Simulation summary

[DFT-PBE] TeSe (C2, #5), (100) surface, 22.3 Å thick: IP = 5.19 eV
[DFT-HSE06] α-cristobalite SiO₂, (001) surface, 12.4 Å thick: IP = 9.34 eV [experimental value: SiO2 (amorphous): ionisation energy = 9.4 eV]
[revPBE+D3(BJ)] indium gallium aluminum phosphide (In₂GaAl₂P₅) (R3m, #160), (112̄0) surface, 4.0 Å thick: IP = 5.88 eV
[DFT-PBE] InCl (Cmcm), (001) surface, 6.7 Å film: IP = 5.19 eV
[DFT-PBE] rock-salt NaCl (Fm-3m), (110) surface, 4.0 Å film: IP = 6.59 eV [experimental value: NaCl (Fm-3m): ionisation energy = 8.54 eV (photoelectric threshold)]
[DFT-PBE] marcasite RuP₂, (010) surface, 11.7 Å thick: IP = 5.42 eV
[PBE+D3(BJ)] HfSSe (P3m1, #156), free-standing 2D crystal, layer number N = 1: IP = 5.73 eV
[DFT (LDA)] MoO₂Br₂ (Cc, #9), free-standing 2D crystal, N = 2 layers: IP = 6.81 eV
[DFT-HSE06] KO₃Cl, (010)-oriented film, thickness ≈ 11 Å: IP = 7.84 eV
[HSE03] alpha-AlF₃, (101̄0) surface, 7.1 Å thick: IP = 11.30 eV
[HSE06@PBE] Ge5S2Te3 (Cm), (010) surface, 6.0 Å film: IP = 4.92 eV
[r2SCAN+D3(BJ)] Sb₂Se₂Te (R3m, #160), free-standing 2D crystal, N = 2 layers (remark: doubtful): IP = 5.48 eV